Calculated properties

| crystal | space group | method | remark | result |
|---|---|---|---|---|
| HgNbO3 | I4122 | r2SCAN with independent particles and HSE06's gap, at long wavelengths | - | long-wavelength birefringence in the independent-particle approximation 0.176; independent-particle refractive index in the long-wavelength limit 2.37 |
| YScCCl2 | R3m | HSE06 | - | calculated min. direct gap 1.88 eV |
| Ni3CdZn2 | R3m | r2SCAN | - | ΔEf 0.0 eV per atom |
| Sc2IrH2 | I4/mmm | r2SCAN | - | volumetric mass density 7.89 g/cc; formation energy with respect to competing phases 23 meV/atom; cohesive energy of the solid 4.85 eV per atom; density of states at the Fermi level 0.22 per eV per atom |
| TlFeF4 | P4/mmm | r2SCAN | - | magnetization M 0.0 Bohr magnetons per atom |
| MgGa2Te4 | I-4 | r2SCAN+rVV10 | - | volumetric mass density 5.01 g/cc; formation energy with respect to competing phases -5 meV/atom; cohesive energy of the solid 3.13 eV per atom |
| LiBF4 | I41/amd | PBEsol | - | high-frequency dielectric constant 1.93; minimum optical phonon frequency at q = 0 -64 cm-1; highest zone-centre vibrational frequency including the LO shift 1194 cm-1 |
| HfZrO2Se2 | R3m | r2SCAN with independent particles and HSE06's gap, at 589 nm | - | double refraction at 589 nm (if that is longer than the direct-gap wavelength) 0.319; sub-direct-gap refractive index n(589 nm) 2.86 |
| Au2SO3 | R-3 | r2SCAN | - | ΔEf -0.5 eV per atom |
| PtO | P42/mmc | PBEsol, Reuss's bound at 300 K | - | Reuss-averaged bulk modulus at 300 K (PBEsol) 199 GPa |
| Nb3N4 | Pm-3m | r2SCAN | - | transparency bandwidth above the lowest plasmon energy 0.00 eV; hyperbolic window width ΔE 0.00 eV; chroma C* 17; lightness L* 78; red–green coordinate a* -15; b* 8 |
| RbCu3Te2 | C2/m | r2SCAN | - | ΔEf -0.4 eV per atom |
| ordered Rb0.5K0.5O | P-62m | a calculation of effective masses (r2SCAN on HSE06's structure, without spin-orbit coupling) | - | average hole effective mass (r2SCAN) 7.11 m_e; m*_DOS,e 0.75 m_e; electron effective mass in the lightest direction 0.72 m_e; largest principal value of the conduction-band effective mass tensor 0.87 m_e; CB to CB+1 separation ΔE at the CBM k-point 0.70 eV; hole density-of-states effective mass 9.37 m_e |
| K5BP2Cl2 | Cmmm | HSE06 | - | calculated min. direct gap 2.47 eV |
| PI3 | P63 | r2SCAN, of the electrons alone | - | Δn 0.265; refractive index n 2.275 |
| Ag4Tl3 | R-3m | r2SCAN | - | ΔEf 0.1 eV per atom |
| TlGaO2 | R32 | G0W0@r2SCAN (with r2SCAN's spin-orbit coupling added) | - | smallest direct bandgap in single-shot GW (G₀W₀) with spin–orbit effects 4.01 eV; calculated G₀W₀+SOC gap difference Eg(direct) − Eg(fundamental) 0.12 eV |
| SrCa2Pt | Cmcm | r2SCAN | - | hyperbolic window width ΔE 0.00 eV; chroma C* 16; lightness L* 81; red–green coordinate a* -3; b* 16; lowest of the three principal plasma energies 2.16 eV |
| Li2HgSBr2 | Cmc21 | r2SCAN+rVV10 | - | ε(0) 7 |
| Zn2PoO3Cl2 | Pna21 | r2SCAN+rVV10 | - | volumetric mass density 5.46 g/cc; cohesive energy of the solid 3.46 eV per atom |
| AcB6 | Im-3m | r2SCAN | - | intermediate-to-maximum principal plasma frequency ratio 1 |
| TbBiNb2O8 | P2 | r2SCAN | - | maximum thickness-extensional electromechanical coupling k_t² 0.8 %; largest d33 over all crystal orientations 4.2 pC/N; maximum longitudinal piezoelectric stress coefficient 0.65 C/m2; largest transverse piezoelectric stress coefficient e31,f of a film clamped in plane 0.70 C/m2; maximum longitudinal piezoelectric voltage coefficient 17.8 mV m/N; maximum piezoelectric energy-harvesting FOM (e31,f)²/(ε_0ε_r) 2.1 GPa |
| Zn4PTe2I | I-4 | r2SCAN | - | magnetization M 0.0 Bohr magnetons per atom |
| Cs2Cu2TiTe4 | C222 | HSE06 | - | calculated energy band gap 1.6 eV |
| La3MgSb2 | P-4m2 | r2SCAN | - | volume per atom 32 Å³/atom |
| AgPt2Se3 | P-3m1 | r2SCAN+rVV10 | - | m*_DOS,e 0.69 m_e; electron effective mass in the lightest direction 0.15 m_e; largest principal value of the conduction-band effective mass tensor 0.38 m_e; CB to CB+1 separation ΔE at the CBM k-point 1.65 eV; hole density-of-states effective mass 4.32 m_e; mh* along the lightest direction 0.78 m_e |
| RbTl2Cr3O12 | P-3 | HSE06 | - | calculated energy band gap 3.1 eV |
| Li3Ni5FeO9 | C2/m | r2SCAN+U | - | harmonic CV per unit volume at 298 K from r2SCAN with a Hubbard U correction 3.73 MJ/(m³·K) |
| La2TiO3S2 | Cm | r2SCAN with independent particles and G0W0's gap, where absorption reaches 1 per μm | by direct transitions alone, 0.15 eV above the indirect gap | photon energy at α = 1 × 10⁴ cm⁻¹ 3.82 eV |
| Mg3P2 | P-3m1 | a calculation of effective masses (r2SCAN on HSE06's structure, without spin-orbit coupling) | - | average hole effective mass (r2SCAN) 0.42 m_e; m*_DOS,e 0.56 m_e; electron effective mass in the lightest direction 0.26 m_e; largest principal value of the conduction-band effective mass tensor 0.41 m_e; CB to CB+1 separation ΔE at the CBM k-point 3.52 eV; hole density-of-states effective mass 0.74 m_e |
| Na7S2Cl3 | P3m1 | r2SCAN+rVV10 | - | volumetric mass density 1.85 g/cc; formation energy with respect to competing phases 73 meV/atom; cohesive energy of the solid 3.14 eV per atom |
| ZnBeF4 | I41/a | r2SCAN | - | magnetization M 0.0 Bohr magnetons per atom |